| compound | case | theory | remark | ΔΔE_TS (covered − clean, each vs. gas phase) [eV] |
|---|---|---|---|---|
| reaction N2H4* → 2 NH2* on Ru(0001) precovered with 1.3 PhEt per nm² | 1.59 nm² cell, PhEt: ethylbenzene | RPBE//rev-vdW-DF2 | the clean surface's cell may differ in width | 0.44 |
| MoF6* + H* → MoF5* + HF* over Mo(321) at an H precoverage of 10.8 per nm² | slab cell with a surface area of 1.11 nm² | RPBE//rev-vdW-DF2 | the barrier may be too low, as DFT didn't follow the whole path; only an estimate, as no saddle converged; the clean surface's value is doubtful | 2.26 |